Calculated properties

compound  system  method  remark  result
reaction Ru(cod)(CO)3* → Ru(CO)3* + cod* on Ru(0001) precovered with 1.3 cod per nm²  1.59 nm² cell, cod: 1,5-cyclooctadiene  rev-vdW-DF2  this method missed its lab check on clean surfaces' barriers; only an estimate, as no saddle converged  energy of the transition state relative to the gas-phase reactant -1.26 eV; energy of the transition state less that on the clean surface, both relative to the gas 0.65 eV
dissociation of adsorbed HCOOH to adsorbed HCO and OH on the Mo(110) surface with PF3 preadsorbed at a coverage of 3.6 nm⁻²  supercell area of 1.12 nm²  rev-vdW-DF2  this method missed its lab check on clean surfaces' barriers; any barrier to entering the layer is left out  energy of the transition state relative to the gas-phase reactant -1.56 eV
reaction Ir(EtCp)(CO)2* → Ir(EtCp)(CO)* + CO* on Ir(111) precovered with 5.6 CO per nm²  supercell area of 1.61 nm²  rev-vdW-DF2  this method missed its lab check on clean surfaces' barriers; any barrier to entering the layer is left out  energy of the transition state relative to the gas-phase reactant -2.62 eV